Simulation summary

ωB97M-V//r2SCAN+rVV10 gives the ligand transfer F* + HCOOH → HCOO* + HF, which hands HCOO to a top Hf atom (originally bonded to 6 F) on amorphous HfF4 (1.39 nm² slab cell) (remark: r2SCAN+rVV10 missed its lab check on barriers; a lower path may exist; one site of one small amorphous model) an activation barrier (from the adsorbed state) of 1.95 eV, a transition-state energy (relative to the separated reactants) of 0.34 eV and a reverse barrier (from an intermediate) of 0.91 eV.

HISS gives oxygen vacancy with incorporated sulfur near the interface between amorphous HfO2 and the amorphous In2O3 beneath it (d_int = 1.0 Å (in a-HfO2, from interface #1)) (remark: one site in one model; a lower structure may be missing; includes a wider rearrangement of the stack; its depth differs with its charge; not checked against measurements) a passivation reaction energy (negative if exothermic) exchanging atoms with orthorhombic S8 (Fermi level at mid-gap of amorphous In2O3) of -1.29 eV and a passivation reaction energy (negative if exothermic) from H2S, releasing H2 (Fermi level at mid-gap of amorphous In2O3) of -0.80 eV.

HSE06//r2SCAN+rVV10 gives the removal of one surface atom as AlF3(g) on AlN(0001), with three F for every four top Al atoms, after adsorbing 1.0 HF per nm² (1.00 nm² cell) (remark: not checked against measurements; a rebuilt layer, which a real surface needn't reach; an upper bound; the polar slab has an unscreened field) a removal energy (at the easiest site found, with any ligands taken from the surface) of 5.36 eV.

optB88-vdW on rev-vdW-DF2 geometries predicts that an ordered monolayer of the amine C4H11N (R-NH2 → RNH2*, R = butyl) on clean Ir(111) (4.49 molecules/nm², 2 per cell) (remark: not checked against measurements; noisy by about 0.05 eV) has a work function of the uncoated surface of 5.77 eV.

LAK on r2SCAN geometries predicts that a Zn atom (bonded to 4 O at 1.91 to 2.05 Å) in a-InZnO (In:Zn = 5:1) (quenched structure 6, no defects) (remark: such values missed their lab check; a learned potential made the glass) has a quadrupole coupling C_Q of ⁶⁷Zn of 24.2 MHz.

HSE06 on r2SCAN geometries gives an O atom (bonded to 1 In and 2 Ga; 3.00 Å from the defect) at an O vacancy holding one H (charge -1; as H on metal; the missing O was bonded to 2 In and 1 Ga; nearest metals Ga at 1.9 Å, In at 2.2 Å, In at 2.3 Å, In at 3.0 Å and In at 3.6 Å) in a-InGaO (In:Ga = 2:1) (remark: such values missed their lab check; a learned potential made the glass; it may ionize in a larger cell; metals trap two of the electrons, and in HSE06 such forms are almost never as stable as charge +1; includes a lasting rearrangement of the glass) a quadrupole coupling C_Q of ¹⁷O of 6.23 MHz.

rev-vdW-DF2 gives CH2OH(ads) → CHOH(ads) + H(ads) on clean Si-terminated ZrSi2(021), axes c < a < b (remark: not checked against measurements) a reaction energy (each species adsorbed separately) of 0.42 eV.

HSE06 (relaxed in HSE06) predicts that the Cl_O defect in a-In-Ga-Zn-O with a cation ratio of In:Ga:Zn = 1:2:1 (threefold O site in the pristine host, with Ga at 1.85 Å, Zn at 1.94 Å and In at 2.27 Å) (remark: a learned potential made the glass; not checked against measurements; one site in one model) has a Fermi level, counted upwards from the conduction band minimum, at which the ion takes two electrons and parts into a neutral O vacancy and a distant ion (charge +1) of 0.20 eV.

r2SCAN predicts that P on In's site in zinc-blende InP (F-43m) (charge +1, Td symmetry, local vibrational mode: the highest of 4, mostly of atoms other than the defect's P, 2-fold degenerate, in a phonon gap) (remark: the structure changed as it relaxed; the cell may be too small) has a share of the mode's kinetic energy (on a P 2.35 Å from the defect's P, the highest in share of 3 such) of 0.18, a share of the mode's kinetic energy (on a P 2.35 Å from the defect's P, the 2nd highest in share of 3 such) of 0.17, a share of the mode's kinetic energy (on a P 2.36 Å from the defect's P) of 0.14 and a share of the mode's kinetic energy (on a P 2.35 Å from the defect's P, the 3rd highest in share of 3 such) of 0.12.

binary-encounter-Bethe (BEB) theory on G0W0 levels//ωB97X-D3(BJ) predicts that gaseous Al(CF3)2 (name: bis(trifluoromethyl)aluminium) (remark: not checked against measurements) has an electron-impact ionization rate coefficient (Maxwellian electrons, kT = 2 eV) of 1.4e-16 m³/s, an electron-impact ionization rate coefficient (Maxwellian electrons, kT = 3 eV) of 1.2e-15 m³/s, an electron-impact ionization rate coefficient (Maxwellian electrons, kT = 5 eV) of 9.4e-15 m³/s and an electron-impact ionization rate coefficient (Maxwellian electrons, kT = 10 eV) of 6.1e-14 m³/s.

r2SCAN+rVV10 predicts that Mg/Ti co-substituted AlN in the layered hexagonal phase, kept flat, with cation-site fractions of 16.7% and 16.7%, respectively (epitaxially strained to the (0001) plane of the wurtzite phase at +2% biaxial strain, single Al32Mg8Ti8N48 SQS) has a volume per cation site of 19.74 Å³, a c/a ratio of 1.329 and a mean in-plane stress (positive if tensile) of -16.9 GPa.

r2SCAN gives N vacancy close to the Al0.25Ga0.75N(0001)/Al2O3 interface (4.0 Å from the Al2O3/Ga-face Al0.25Ga0.75N(0001) interface (interface 1), on the Al0.25Ga0.75N side) (remark: one site in one model; the same calculation in HSE06 missed its lab check) a transition level above valence band of Al0.25Ga0.75N (+3/+1) of 0.04 eV and a transition level above valence band of Al0.25Ga0.75N (+1/0) of 2.65 eV.